First-principles data

PBEsol run on In2AlBAs4 (Amm2), +0.75% biaxial strain in the (001) plane finished: lowest zone-center optical phonon frequency (negative if imaginary) = 42.79 cm⁻¹
LDA run on tetragonal ruthenium monosilicide (P4/nmm, tetragonal) finished: density of states N(E) averaged over approximately EF ± 0.2 eV = 0.537 states/eV per atom, mean Fermi velocity ⟨vF⟩ = 3.412 10⁵ m/s
rev-vdW-DF2 run on BaYZn4 (Immm), on the lattice of CaYZn4 finished: density of states N(E) averaged over approximately EF ± 0.2 eV = 0.840 states/eV per atom
HSE06 run on tetragonal intermetallic SrCa2Ga (P4mm, tetragonal) finished: volume = 36.4 A^3/atom
r2SCAN run on trigonal barium magnesium copper phosphide BaMgCu2P2 (P-3m1, trigonal), -0.5% (11-20) biaxial strain finished: volume = 18.6 A^3/atom
r2SCAN run on monoclinic SnGeSi2O8 (C2/m, monoclinic) finished: volume = 9.2 A^3/atom
r2SCAN+D3(BJ) run on triclinic aluminum gallium oxide Al3GaO4 (P1, triclinic) finished: mean electronic dielectric constant ε∞ = 3.888, directionally averaged long-wavelength refractive index = 1.972
PBEsol run on tetragonal iron gallium telluride FeGa2Te4 (P-42m, tetragonal) (remark: not the ground state) finished: density of states N(E) averaged over approximately EF ± 0.2 eV = 0.456 states/eV per atom, spin polarization ratio near the Fermi energy = -57.99 %, Hill-averaged shear modulus GH = 18.41 GPa, aggregate Young's modulus Y (VRH) = 47.16 GPa, stiffness matrix element C11 = 52.24 GPa, stiffness matrix element C12 = 29.77 GPa
LDA run on trigonal Lu3AsS2 (P-3m1, trigonal) finished: volume = 19.4 A^3/atom
PET-OMat-S (machine-learned potential) run on hexagonal intermetallic YZrNi4Al2 (P-6m2, hexagonal) finished: stiffness matrix element C44 = 46.42 GPa, isotropic Poisson ratio (VRH) = 0.307, longitudinal sound velocity vl (polycrystalline) = 5.449 km s⁻¹, aggregate shear-wave velocity VS = 2.877 km s⁻¹, elastic-constant Debye temperature TD = 383.9 K
r2SCAN run on Ti3Mo3AgAl (R3) finished: volume = 15.9 A^3/atom
MS1 run on tetragonal dimanganese boride (I4/mcm, tetragonal) finished: density of states N(E) averaged over approximately EF ± 0.2 eV = 0.772 states/eV per atom
r2SCAN+rVV10 run on rhombohedral GeSb2Se4 (R-3m, rhombohedral), at 1.5 GPa (remark: doubtful: the gap is so narrow that the bands may be crossed or inverted) finished: computed direct band gap = 0.103 eV
SevenNet-l3i5 (machine-learned potential) run on cubic intermetallic ZrCoZnIn (F-43m, cubic) finished: enthalpy of formation = -0.24 eV per atom
TM run on trigonal Hg2Be2SSe3 (P3m1, trigonal) finished: volume = 21.6 A^3/atom
PBEsol run on tetragonal HfTiSi2S8 (I-4m2, tetragonal) finished: volume = 19.7 A^3/atom
HISS run on rhombohedral Sc2SbTe (R3m, rhombohedral) finished: density of states N(E) averaged over approximately EF ± 0.2 eV = 0.572 states/eV per atom, mean Fermi velocity ⟨vF⟩ = 3.506 10⁵ m/s
PBEsol run on tetragonal intermetallic TiPtPd2 (P4/mmm, tetragonal) finished: B0 = 228 GPa
r2SCAN run on tetragonal cesium gold iodide Cs3AuI2 (I4/mmm, tetragonal) finished: volume = 55.9 A^3/atom
r2SCAN run on cubic intermetallic MnGa4 (Im-3m, cubic), +1% (001) biaxial strain finished: calculated density = 6.322 g/cm^3, mean nearest-neighbor separation = 2.424 Å, shortest Mn–neighbor distance in the first coordination shell = 2.424 Å, longest Mn bond length in the first coordination shell = 2.424 Å, perpendicular strain ε⊥ along the (001) normal = -0.604 %
r2SCAN run on Mg3Zn3S2Te4 (P3m1) (remark: without LO-TO splitting) finished: highest phonon wavenumber at q = 0 (without LO–TO splitting) = 379 cm⁻¹
PET-OMAD-S+D3(BJ) (machine-learned potential) run on rhombohedral scandium silver telluride ScAgTe2 (R3m, rhombohedral) finished: enthalpy of formation = -0.71 eV per atom
PBEsol run on orthorhombic barium strontium oxide Ba3SrO4 (Cmmm, orthorhombic) finished: volume = 19.7 A^3/atom
HSEsol+SOC run on tetragonal intermetallic Hf2Pd3Ag (P4mm, tetragonal), under uniaxial strain of +1% in the [001] direction finished: volume = 16.8 A^3/atom